hybrid DFT (HSE06) predicts that the complex formed by a hydrogen interstitial and a gallium dopant on a silicon site in low quartz (silica) (charge +1, spin 1/2, about C1 symmetry, nucleus: Si with 4 O at 1.60 to 1.64 Å, 3.86 Å from the atom with the most spin) (remark: HSE06, which gave the structure, may spread the hole too far; the isotropic part lacks core polarization) has a weakest principal silicon-29 hyperfine coupling of 3.32 MHz, a ²⁹Si principal hyperfine coupling constant (intermediate in magnitude) of 4.70 MHz and a largest-magnitude principal value of the ²⁹Si hyperfine tensor of 4.85 MHz.
r2SCAN+rVV10 gives one N2 molecule in HfSiO₄ with an amorphous structure (at one cell's bottleneck, in a ring of 4 Hf, 2 Si and 6 O atoms, centred 1.96 Å from the nearest atom of the undisturbed glass, closest contact N to O 2.51 Å, at the transition state) (remark: a learned potential made the glass) a harmonic wavenumber ν̃ of the highest-frequency guest mode in a rigid glass matrix of 2460 cm⁻¹, a 2nd highest guest harmonic frequency in the frozen-host approximation of 330 cm⁻¹, a 3rd highest harmonic frequency of the guest (host atoms fixed) of 320 cm⁻¹, a 4th highest harmonic frequency of the guest (host atoms fixed) of 190 cm⁻¹ and a 5th highest harmonic frequency of the guest (host atoms fixed) of 170 cm⁻¹.
transition-state theory with Eckart tunneling on PW6B95-D3(BJ)//ωB97X-D3(BJ) predicts that the gas-phase reaction Si(CH3)3(N(CH3)2) + Si(OH)(NH2)3 → Si(CH3)3(OSi(NH2)3) + HN(CH3)2 (second reactant: a molecular model of a silanol on nitride; surface modeled: silicon nitride) (remark: not checked against measurements) has a log₁₀[k∞(100 °C)/(cm³ molec⁻¹ s⁻¹)] of -25.1, a log₁₀[k∞(200 °C)/(cm³ molec⁻¹ s⁻¹)] of -23.4, a log₁₀[k∞(300 °C)/(cm³ molec⁻¹ s⁻¹)] of -22.3 and a log₁₀[k∞(400 °C)/(cm³ molec⁻¹ s⁻¹)] of -21.6.
rev-vdW-DF2 gives an adlayer of SiCl on Ir(111) (1.03 nm² cell) an adsorbate formation energy, averaged over all adsorbates at 1.0/nm², with respect to SiH₄(g), HCl(g) and H₂(g) of -3.06 eV, an adsorbate formation energy, averaged over all adsorbates at 1.9/nm², with respect to SiH₄(g), HCl(g) and H₂(g) of -3.04 eV, an adsorbate formation energy, averaged over all adsorbates at 2.9/nm², with respect to SiH₄(g), HCl(g) and H₂(g) of -3.01 eV, an adsorbate formation energy, averaged over all adsorbates at 3.9/nm², with respect to SiH₄(g), HCl(g) and H₂(g) of -2.99 eV, an adsorbate formation energy, averaged over all adsorbates at 4.8/nm², with respect to SiH₄(g), HCl(g) and H₂(g) of -2.96 eV and an adsorbate formation energy, averaged over all adsorbates at 6.8/nm², with respect to SiH₄(g), HCl(g) and H₂(g) of -2.89 eV.
ωB97M-V/SMD//B3LYP-D4 predicts that the aqueous hydrolysis of the silicon model compound Si(SiH₃)₃-SiH₃ at the Si-Si bond (3 further explicit waters, in pure water, direct path with no adduct) (remark: this method missed its lab check) has a Gibbs free energy of activation ΔG‡ at 25 °C for the greatest climb from the reactants or any previously reached minimum of 155.4 kJ mol⁻¹ and a log10(k_Eyring/s⁻¹) per bond at 25 °C in pure water of -14.4.
r2SCAN+rVV10 predicts that the reaction C4H12NSi* + H2O → C4H13NOSi + H* at a full inhibitor layer of bis(dimethylamino)dimethylsilane (bound by SiMe2(NMe2)2 + H* → SiC4H12N* + C2H7N; 2.0 per nm²) on (0001) surface of β-Si₃N₄ with 6.0 OH and 6.0 NH groups per square nanometre (1.50 nm² cell) (remark: the slab has a lower form) has a dTS(Si–O) of the bond formed in the reaction of 1.78 Å, a dTS(H–N) of the bond formed in the reaction of 1.22 Å, a dTS(H–O) of the bond formed in the reaction of 2.08 Å, a dTS(O–H) of the bond cleaved in the reaction of 1.27 Å, a dTS(Si–O) of the bond cleaved in the reaction of 1.83 Å and a dTS(N–H) of the bond cleaved in the reaction of 1.03 Å.
LAK on r2SCAN geometries gives an O atom (bonded to 2 In and 1 Ga; 3.54 Å from the defect) at an O vacancy (charge +2; the missing O was bonded to 4 In; nearest metals In at 2.0 Å, In at 2.2 Å, In at 2.3 Å, In at 3.0 Å and Ga at 3.2 Å) in amorphous InGaO_x (In/Ga = 3/1) (remark: such values missed their lab check; a learned potential made the glass) a ¹⁷O QCC (C_Q) of 4.52 MHz.
r2SCAN+rVV10//rev-vdW-DF2 gives O2 adsorbed on Si-terminated tetragonal MoSi2(112) precovered with 7.3 O per nm² (1.24 nm² cell) (remark: the same calculation in rev-vdW-DF2 missed its lab check on clean surfaces; the surface itself rearranges; the layer rearranges into a lower form than its reference; an adsorbed state may be short-lived; it may split as it lands; the layer has a lower arrangement that the search missed; may include a further rebuilding of the surface) a binding energy to the surface (negative if bound) of -3.79 eV.
optB88-vdW//rev-vdW-DF2 predicts that beta-palladium(II) chloride (No. 148) (remark: not checked against measurements; counts from a falsely ferromagnetic state of an element; has imaginary modes) has a free energy of formation at 200 °C from solid palladium and Cl₂ gas at 1 bar, with harmonic phonons of -0.389 eV/atom, a free energy of formation at 300 °C from solid palladium and Cl₂ gas at 1 bar, with harmonic phonons of -0.335 eV/atom and a free energy of formation at 400 °C from solid palladium and Cl₂ gas at 1 bar, with harmonic phonons of -0.281 eV/atom.
scalar-relativistic Hartree-Fock gives the V–Ge pair (neutral atoms, isolated) (lowest electronic state found, head-on collision, by centre-of-mass energy) (remark: not checked against measurements) a minimum internuclear distance at a collision energy of 1000 eV of 0.533 Å and a minimum internuclear distance at a collision energy of 3000 eV of 0.3743 Å.
harmonic transition-state theory on r2SCAN+rVV10//rev-vdW-DF2 gives the elementary step cyclo[C(CHCH)CHCHCHCH]* + O* -> cyclo[C(CHC)CHCHCHCH]* + OH* on the Mo(110) surface (remark: the same calculation in rev-vdW-DF2 missed its lab check on barriers) a log₁₀(k1/s⁻¹), forward step, per site with θ = 1 for each adsorbed reactant, T = 200 °C of -1.0, a log₁₀(k1/s⁻¹), forward step, per site with θ = 1 for each adsorbed reactant, T = 300 °C of 1.4, a log₁₀(k1/s⁻¹), forward step, per site with θ = 1 for each adsorbed reactant, T = 400 °C of 3.2 and a log10 of the backward rate constant in site⁻¹ s⁻¹ at 300 °C and unit coverages of 9.0.
transition-state theory on r2SCAN-D4//PBE0-D3(BJ) gives the gas-phase reaction MoCpMe(CO)3 + NH3 → MoMe(NH2)(CO)3 + CpH (remark: not checked against measurements; the barrier from the reactants' complex may be much higher) a log10(k_obs/s⁻¹) under pseudo-first-order conditions, 100 Pa co-reactant, 200 °C of -18.0, a log10(k_obs/s⁻¹) under pseudo-first-order conditions, 100 Pa co-reactant, 300 °C of -14.3 and a log10(k_obs/s⁻¹) under pseudo-first-order conditions, 100 Pa co-reactant, 400 °C of -11.8.
HSE06 on r2SCAN geometries predicts that an In atom (bonded to 4 O and 1 H; to 6 O without the defect; 2.21 Å from the defect) at an O vacancy holding two H (charge +2; as one H on metal and a hydroxyl; the missing O was bonded to 2 In and 2 Zn; nearest metals Zn at 1.9 Å, Zn at 2.0 Å, In at 2.3 Å, In at 2.7 Å and Ga at 3.5 Å) in InGaZnO₄ (amorphous, low density, 5.24 g/cm³) (remark: such values missed their lab check, which had only other elements; a learned potential made the glass) has a ¹¹⁵In NMR quadrupolar coupling parameter C_Q of 176 MHz.
hybrid DFT (HSE06) predicts that a vacant oxygen site in monoclinic hafnium oxide (on the O site with 4 Hf neighbours at a mean 2.20 Å, net spin 1 μB at charge +1 and 0 μB at charge 0, in a metastable form at charge +1) (remark: such energies were too low in their lab check) has a photon energy of vertical emission on electron capture at charge +1, if radiative of 1.04 eV and a Franck-Condon photoionization energy for electron release from charge 0 of 3.05 eV.
harmonic transition-state theory on rev-vdW-DF2 predicts that the surface reaction CH₃NC(CH₃)NCH₂* + O* ⟶ CH₃NC(CH₃)NCH* + OH* on the Rh(111) slab (remark: this method missed its lab check on barriers) has a log₁₀(k1/s⁻¹), forward step, per site with θ = 1 for each adsorbed reactant, T = 200 °C of -0.6, a log₁₀(k1/s⁻¹), forward step, per site with θ = 1 for each adsorbed reactant, T = 300 °C of 1.8, a log₁₀(k1/s⁻¹), forward step, per site with θ = 1 for each adsorbed reactant, T = 400 °C of 3.5 and a log10 of the backward rate constant in site⁻¹ s⁻¹ at 300 °C and unit coverages of 3.4.
rev-vdW-DF2 gives an ordered monolayer of the alkene C8H8 (Si-H* + R-CH=CH2 → Si-CH2CH2R*, R = phenyl) on H-passivated Si(111) surface with one H per top-layer Si (5.21 molecules per nm², 2 per cell) (remark: not checked against measurements) an average reaction energy per adsorbate (uncoated surface and gas as reference, negative = favourable) of -1.40 eV and a reaction energy per unit area relative to the uncoated surface and gas-phase molecules (negative = favorable) of -7.3 eV/nm².